Relaxed structures from a DFT study of the aqueous oxidation of the Ge-Si bond of Ge(OH)3-SiH3 (a cluster model of SiGe) by H2SO5; 3 further explicit waters, its parts already together, multistep oxidation

They can include metastable forms and fragments. Learned potentials proposed many of the starting structures.

The reactants' complex (1 Ge, 14 H, 11 O, 1 S and 1 Si atoms, singlet), relaxed in B3LYP-D4 in a continuum of water:
28
pbc="F F F"
O 2.975 -1.693 0.598
Ge 1.695 -1.003 -0.447
O 1.499 0.595 0.365
O 0.131 -1.833 0.033
Si 2.003 -0.919 -2.828
O -2.002 -0.224 -0.113
O -2.138 0.111 -1.505
S -1.519 1.627 -1.803
O -2.15 2.508 -0.831
O -1.95 1.794 -3.171
O -0.076 1.521 -1.629
O 0.15 0.762 2.557
O -1.793 2.306 1.933
O -0.559 -1.696 2.696
H 3.352 -2.51 0.233
H 0.947 1.162 -0.223
H -0.023 -2.67 -0.436
H 2.887 -2.047 -3.199
H 0.666 -1.057 -3.444
H 2.631 0.382 -3.141
H -1.215 -0.841 -0.113
H -1.898 2.372 0.956
H -0.208 -0.192 2.694
H 0.735 0.701 1.721
H -0.638 1.38 2.316
H -1.645 3.214 2.24
H -1.514 -1.847 2.783
H -0.344 -1.903 1.755

The products' complex (1 Ge, 14 H, 11 O, 1 S and 1 Si atoms, singlet), relaxed in B3LYP-D4 in a continuum of water:
28
pbc="F F F"
O -0.823 -0.633 -1.475
Ge -0.247 -1.753 -0.218
O -0.359 -3.44 -0.721
O -1.127 -1.48 1.281
Si 2.829 -2.516 -0.135
O 1.505 -1.501 0.006
O -2.124 1.107 1.284
S -2.735 1.815 0.142
O -4.021 2.402 0.445
O -3.065 0.692 -0.937
O -1.786 2.742 -0.479
O 0.48 1.76 -1.64
O 0.33 1.808 2.278
O 1.87 1.113 0.414
H -0.315 2.242 -1.303
H -1.262 -3.798 -0.695
H -1.515 -0.573 1.318
H 2.719 -3.625 0.839
H 4.009 -1.676 0.162
H 2.906 -3.056 -1.511
H -2.242 0.162 -1.175
H -0.206 0.12 -1.662
H 1.825 0.118 0.34
H 0.82 2.256 -2.401
H 0.459 1.289 3.088
H -0.58 1.587 1.964
H 1.256 1.388 1.22
H 1.401 1.453 -0.429

An intermediate (1 Ge, 14 H, 11 O, 1 S and 1 Si atoms, singlet), relaxed in B3LYP-D4 in a continuum of water:
28
pbc="F F F"
O 0.255 -3.814 0.743
Ge -1.119 -2.805 1.45
O 0.216 -1.331 1.983
O -1.348 -1.898 -0.356
Si -0.162 1.782 -2.518
O 0.822 1.299 -1.202
O 2.032 0.704 -1.743
S 2.143 -0.886 -1.236
O 2.203 -0.825 0.215
O 0.946 -1.538 -1.744
O 3.374 -1.24 -1.896
O 1.151 2.548 1.297
O -2.446 0.426 0.037
O -0.89 1.053 2.208
H -0.171 1.694 1.954
H -0.214 -0.434 2.141
H -0.509 -1.76 -0.869
H 0.654 2.613 -3.426
H -1.208 2.559 -1.827
H -0.69 0.591 -3.211
H 1.139 2.2 0.381
H 0.264 -4.7 1.139
H 1.005 3.502 1.207
H 0.948 -1.175 1.33
H -1.981 0.733 0.853
H -3.381 0.352 0.282
H -1.798 -0.992 -0.258
H -1.232 1.344 3.067

The products' complex (1 Ge, 14 H, 11 O, 1 S and 1 Si atoms, singlet), relaxed in B3LYP-D4 in a continuum of water:
28
pbc="F F F"
O -0.805 -0.435 -1.012
Ge -0.878 -0.133 0.745
O -2.311 0.562 1.52
O -0.177 1.69 0.635
Si 1.928 -1.427 1.605
O 0.485 -0.64 1.741
O -0.142 -3.642 0.424
S -1.507 -3.222 0.198
O -2.529 -4.202 0.458
O -1.803 -1.94 0.944
O -1.659 -2.822 -1.321
O 2.351 2.001 -0.117
O -1.511 3.254 -0.959
O 1.305 0.55 -2.26
H -0.021 -0.02 -1.485
H -2.983 -0.12 1.681
H -0.703 2.305 0.025
H 1.914 -2.649 2.44
H 2.223 -1.766 0.194
H 2.985 -0.513 2.108
H -1.28 -1.879 -1.423
H 0.792 1.792 0.401
H 3.063 1.635 0.434
H 2.593 2.929 -0.267
H -2.242 3.705 -0.506
H -1.939 2.726 -1.653
H 1.075 1.173 -2.966
H 1.776 1.089 -1.586

The reactants' complex (1 Ge, 14 H, 11 O, 1 S and 1 Si atoms, singlet), relaxed in B3LYP-D4 in a continuum of water:
28
pbc="F F F"
O -2.691 -0.351 -0.293
Ge -1.548 -1.665 0.149
O -0.223 -1.208 -1.068
O -2.285 -3.123 -0.58
Si -0.756 -1.807 2.417
O 0.627 1.067 1.226
O 1.51 2.196 1.352
S 2.431 2.354 -0.02
O 1.49 2.597 -1.106
O 3.235 3.494 0.357
O 3.163 1.102 -0.158
O 2.195 -1.454 -0.424
O -1.66 2.102 0.441
O -0.294 0.941 -2.35
H -3.574 -0.482 0.092
H -0.294 -0.305 -1.607
H -2.018 -3.946 -0.138
H -1.181 -0.564 3.092
H -1.415 -2.999 2.995
H 0.712 -1.961 2.367
H -0.235 1.499 0.923
H 2.547 -0.537 -0.329
H 2.714 -1.859 -1.137
H 0.777 -1.34 -0.793
H -1.517 2.638 -0.354
H -2.109 1.283 0.122
H 0.027 0.796 -3.254
H 0.371 1.533 -1.923

An intermediate (1 Ge, 14 H, 11 O, 1 S and 1 Si atoms, singlet), relaxed in B3LYP-D4 in a continuum of water:
28
pbc="F F F"
O -2.319 -0.202 3.104
Ge -0.814 0.161 1.308
O -0.741 -1.639 1.148
O 0.182 0.744 2.679
Si -2.615 1.47 0.44
O 0.531 0.279 -0.072
O 0.791 1.674 -0.34
S 2.383 2.019 0.027
O 3.188 1.15 -0.815
O 2.4 3.419 -0.331
O 2.524 1.733 1.447
O 0.274 -0.904 -2.332
O -0.258 -3.089 -1.13
O 2.707 -0.508 -3.006
H 1.235 -0.831 -2.692
H -0.483 -2.633 -0.28
H 1.052 1.061 2.358
H -2.3 1.813 -0.965
H -2.725 2.685 1.278
H -3.844 0.649 0.526
H -3.026 -0.855 2.97
H -1.866 -0.477 3.919
H 0.297 -0.363 -1.469
H -1.326 -2.088 1.778
H -1.076 -3.525 -1.417
H 0.088 -1.857 -1.991
H 2.929 0.139 -2.3
H 2.811 -0.027 -3.842
